ordered Ga0.5Al0.5P in R-3m, +3% biaxial (0001) strain at constant perpendicular cell length by GFN1-xTB (tight binding) -> E_strained − E_unstrained 13.68 meV/atom, half-trace of the in-plane stress tensor (compression negative) 2.839 GPa
ordered K0.5Li0.5CuBr2 in I222, +1% strain along the [010] axis, no transverse cell relaxation by r2SCAN -> E_strained − E_unstrained 0.157 meV/atom, uniaxial stress (tension positive) 0.178 GPa
NiPd3Si8 in Pm-3m by HSEsol (remark: doubtful: it includes the strain energy of another functional's geometry) -> formation energy referenced to the Fm-3m phases of NiSi2 and PdSi2 11.44 meV/atom
ordered Sr0.5Ca0.5O in R-3m by revTPSS (remark: doubtful: it includes the strain energy of another functional's geometry) -> ΔH_f -2.87 eV per atom
ammonium chloride phase III by r2SCAN -> static dielectric constant κ 6.6 [expt.: NH4Cl (solid, Pm-3m): static permittivity = 7 (293 K, at 1 MHz)]
CoPdB2 in Amm2 by WC -> calculated energy gap 0.00 eV
TaAu5 in P4/mmm by EAM (force field) (remark: doubtful: it relaxed to a cell whose proportions differ from the given one's by over 8%) -> lowest optical-branch frequency at the BZ center (negative for an imaginary mode) 31.99 1/cm
Y3HfAl8 in P3m1 by PBEsol -> bulk resistivity at room temperature 32.3 μΩ·cm